{"formula": "gaseous BCl2(OH2)", "case": "name: aquadichloroboron", "xc": "G0W0@ωB97X-D3(BJ)//ωB97X-D3(BJ)", "remark": "not checked against measurements", "electron binding energy of occupied level 7, numbered downward from the highest with degenerate levels taken together [eV]": 13.9, "electron binding energy of occupied level 8, numbered downward from the highest with degenerate levels taken together [eV]": 15.2, "electron binding energy of occupied level 9, numbered downward from the highest with degenerate levels taken together [eV]": 16.9, "electron binding energy of occupied level 10, numbered downward from the highest with degenerate levels taken together [eV]": 19.6, "electron binding energy of occupied level 11, numbered downward from the highest with degenerate levels taken together [eV]": 21.9, "electron binding energy of occupied level 12, numbered downward from the highest with degenerate levels taken together [eV]": 24.9}
{"formula": "gaseous CBr3I", "case": "name: tribromoiodomethane", "xc": "G0W0@ωB97X-D3(BJ)//ωB97X-D3(BJ)", "electron binding energy of occupied level 7, numbered downward from the highest with degenerate levels taken together [eV]": 19.2}
{"formula": "gaseous PtO", "case": "name: platinum monoxide", "xc": "G0W0@ωB97X-D3(BJ)//ωB97X-D3(BJ)", "remark": "not checked against measurements", "electron binding energy of occupied level 7, numbered downward from the highest with degenerate levels taken together [eV]": 14.5, "electron binding energy of occupied level 8, numbered downward from the highest with degenerate levels taken together [eV]": 15.0, "electron binding energy of occupied level 9, numbered downward from the highest with degenerate levels taken together [eV]": 15.5, "electron binding energy of occupied level 10, numbered downward from the highest with degenerate levels taken together [eV]": 28.2, "electron binding energy of occupied level 11, numbered downward from the highest with degenerate levels taken together [eV]": 30.5}
{"formula": "gaseous Si(nPr)Cl", "case": "name: chloro(propyl)silicon", "xc": "G0W0@ωB97X-D3(BJ)//ωB97X-D3(BJ)", "electron binding energy of occupied level 7, numbered downward from the highest with degenerate levels taken together [eV]": 15.5, "electron binding energy of occupied level 8, numbered downward from the highest with degenerate levels taken together [eV]": 16.5, "electron binding energy of occupied level 9, numbered downward from the highest with degenerate levels taken together [eV]": 19.9}